First-principles data

compound & space group & system & method & remark & isotropic component of the aluminum-27 hyperfine interaction [MHz] & ²⁷Al dipolar hyperfine coupling b (A$_{∥}$ = a$_{iso}$ + 2b) [MHz] \\
\hline
aluminum nitride (AlN) & - & substitutional tungsten on the aluminum site, charge -1, spin 2, about Cs symmetry, nucleus: Al with 4 N at 1.83 to 1.90 Å, 3.32 Å from the atom with the most spin, mean of 2 alike & DD-PBE0 on HSE06 geometries & sensitive to the k-mesh; the isotropic part lacks core polarization & 9.52 & 0.51 \\
α-aluminum oxide & R-3c, No. 167 & defect pair of substitutional nitrogen on the oxygen site and substitutional silicon on the aluminum site, charge -1, spin 1/2, about C1 symmetry, nucleus: Al with 6 O at 1.84 to 1.97 Å, 3.34 Å from the atom with the most spin & PBEsol on HSE06 geometries & this charge is never the stable one; the isotropic part lacks core polarization & 33.7 & 1.30 \\